largely disordered MgNi/HfO2 gate stack, with 2 O/nm² at the interface / r2SCAN meta-GGA (remark: a learned potential made the glass; this method failed its lab check) / EWF: 3.727 eV
Si in place of Ge at the interface of NiGe(001) on Ge(001), 1.03×10¹⁴ per cm² / r2SCAN meta-GGA (remark: the Fermi level reaches a band edge; an idealized interface; this method failed its lab check) / Δφ_Bn, doped minus clean interface: 0.00 eV
cubic Mg3NF3 (100)/tetragonal InGaP2 (100) [zincblende (110)] interface / r2SCAN+rVV10 / work of separation: 0.50 J/m^2 / d_min (film–substrate): 2.35 angstrom / interface dipole potential: -0.86 eV
tetragonal CuAl2 (110)/rhombohedral BaGeF6 (11-20) interface / r2SCAN+rVV10 (remark: this method failed a lab check: work of separation) / work of separation: 0.40 J/m^2
Nb0.5Ti0.5O1.37N0.59/GaN / r2SCAN meta-GGA (remark: a learned potential made the glass) / volumetric mass density of the gate dielectric: 4.239 g/cm3 / optical permittivity of the dielectric: 6.501
In substituting for Si at the WSi2(110)/Si(001) interface, at a coverage of 1.12 × 10¹⁴ atoms cm⁻² / HSE06 hybrid DFT (remark: an idealized interface; the same calculation in r2SCAN failed its lab check) / segregation energy relative to bulk silicon: -1.38 eV / E_seg (relative to bulk WSi2): -2.31 eV / impurity energy in bulk WSi2 relative to bulk silicon: 0.93 eV / Δφ_Bn, doped minus clean interface: -0.10 eV
amorphous Hf0.6Tb0.4O1.8 on monolayer WSe2 / r2SCAN meta-GGA (remark: a learned potential made the glass; this method failed its lab check) / volumetric mass density of the gate dielectric: 8.570 g/cm3 / optical permittivity of the dielectric: 3.977
Sc replacing Al, Ga or In at the interface of In0.5Al0.5As grown on (001) In0.5Ga0.5As, at a coverage of 1.44 × 10¹⁴ atoms cm⁻² / r2SCAN meta-GGA / E_seg (relative to bulk In0.5Ga0.5As): -0.02 eV / E_seg (relative to bulk In0.5Al0.5As): -0.03 eV / dopant energy in bulk In0.5Al0.5As relative to bulk In0.5Ga0.5As: 0.01 eV / shift of the VBO and CBO (In0.5Al0.5As − In0.5Ga0.5As): 0.02 eV
hexagonal LaZn5 (10-10) on top of hexagonal CdS (10-10) / r2SCAN+rVV10 with HSE06 band edges (remark: this method failed a lab check: a barrier's change between two metals on one substrate) / Schottky barrier Φ_n: -0.02 eV / Schottky barrier Φ_p: 2.21 eV
Ga0.6Sr0.4O1.3/GaN / r2SCAN with hybrid band edges (remark: a learned potential made the glass) / valence band discontinuity (barrier for holes): 1.033 eV
RuSb on GaN(0001) / r2SCAN meta-GGA / interface energy per unit area: 1.67 J/m^2
PbHf0.25Ti0.75O3/LaGa0.25Sc0.75O3 heterojunction, pseudomorphic on LaGa0.25Sc0.75O3(001) / a dielectric-dependent hybrid + SOC (remark: this method failed a lab check: barrier for electrons) / CBO (LaGa0.25Sc0.75O3 − PbHf0.25Ti0.75O3): 2.906 eV